Computed values

SrI4 (space group P-1) by HSE06 hybrid DFT -> calculated widest DOS gap near the Fermi level EF 2.607 eV, calculated gap between the highest occupied and lowest unoccupied levels 2.607 eV
CuSbTe (space group Pnma) by HSE06 hybrid DFT -> calculated widest DOS gap near the Fermi level EF 0.462 eV, calculated gap between the highest occupied and lowest unoccupied levels 0.462 eV
BiAs₃S₆ (space group P2₁/m), tellurium at the sulfur position (site 1 of 6), substituted fraction x = 1/24 by PBEsol0 -> calculated widest DOS gap near the Fermi level EF 1.830 eV, calculated gap between the highest occupied and lowest unoccupied levels 1.830 eV
Ca₂GeS₄ (space group P2₁), selenium at the sulfur position (site 3 of 4), substituted fraction x = 1/16 by evGW@r²SCAN -> calculated widest DOS gap near the Fermi level EF 4.473 eV, calculated gap between the highest occupied and lowest unoccupied levels 4.473 eV